crystal	system	theory	remark	passivation reaction energy (negative if exothermic) exchanging atoms with black P and Si (Fermi level at mid-gap of Si) [eV]
Si dangling bond (backed by two O and one Si) with P in place of the Si near the interface of SiO2 on Si(110)	within non-crystalline SiO2, 1.4 Å from interface no. 1	DFT (r2SCAN)	one site in one model; not checked against measurements	0.64
Si dangling bond (backed by two Si and one O) with P in place of the Si near the interface of HfO2 on Si(001)	distance from interface 2 0.6 Å, within Si, underside (001) face adjoining HfO2	HISS	one site in one model; not checked against measurements	-0.46